r²SCAN gives Ba₂Sn(0 0 1) surface in C2/m a surface energy of 0.5 J/m². r2SCAN+rVV10 predicts that PdZrS2 in P3m1 has a bulk modulus of 108 GPa. r2SCAN+U gives Cu3AsO3 in R3c a computed least direct gap of 2.21 eV. r2SCAN+U predicts that Li₂CrO₃ in C2/c has a computed band gap of 0.6 eV. r2SCAN+U gives Al2TiV2O10 in P-1 a net magnetic moment of 0.0 μB per atom. r2SCAN+rVV10 predicts that Li₂MgSe₂ in P4₂/nmc has a net magnetic moment of 0.0 μB per atom. r²SCAN predicts that the (11-1) surface of YBi7Mo4O24 in P1 has a surface energy of 0.6 J/m². r²SCAN predicts that Hf2TiPt3Zn3 in Pnma has a net magnetic moment of 0.0 μB per atom.